First-principles data

harmonic transition-state theory on RPBE//rev-vdW-DF2 predicts that the reaction MoOCl2* → MoOCl* + Cl* on Mo(321) (remark: no saddle, as the path falls straight to the products) has a base-10 logarithm of the forward reaction rate constant in s⁻¹ at 200 °C of 13.0, a base-10 logarithm of the forward reaction rate constant in s⁻¹ at 300 °C of 13.1, a base-10 logarithm of the forward reaction rate constant in s⁻¹ at 400 °C of 13.1 and a log10 of the backward rate constant in site⁻¹ s⁻¹ at 300 °C and unit coverages of 4.8.
r2SCAN + Landauer transport gives the Si-terminated fluorite CoSi2(111) / CsCl-type IrAl(110) junction (listed from the bottom up, strained by up to 2.3%, each crystal's close-packed rows turned from the last one's by 9°) (remark: this method missed its lab check on sharp joins of pure metals; an idealized interface) an area-specific resistance of 5.57 fΩ m², a mean electron reflection coefficient for incidence from the bottom CoSi<sub>2</sub> layer of 84.2 %, a mean R for electrons entering the interface from the upper IrAl of 59.2 % and an areal Landauer conductance of 0.1287 ×10¹⁵ S/m².
r2SCAN meta-GGA gives Cl in an interstitial position in Mo<sub>3</sub>Al (space group Pm-3n) (ground-state configuration, Cl adjacent to 3 Mo and 2 Al, for HCl reacting to give dissolved Cl and free H<sub>2</sub>) (remark: not checked against measurements) an energy of solution ΔE<sub>sol</sub> (ZPE not included) of 7.38 eV and a ZPE-corrected solution energy of 7.40 eV.
r2SCAN meta-GGA predicts that YPt<sub>2</sub>Sn (space group P6<sub>3</sub>/mmc) has a unit cell dimension a of 4.526 Å and a cell length c of 9.091 Å.